| formula | system | theory | surface deformation energy [eV] | deformation energy of the adsorbate [eV] | interaction energy of the deformed adsorbate and surface [eV] | E_ads,nl (nonlocal dispersion part of the adsorption energy) [eV] |
|---|---|---|---|---|---|---|
| EtCOOH adsorbed on α-quartz SiO2(0001) with 9.7 geminal silanols per nm² | undissociated, 0.70 molecules/nm² | r²SCAN+rVV10 | 0.64 | 0.11 | -1.51 | -0.21 |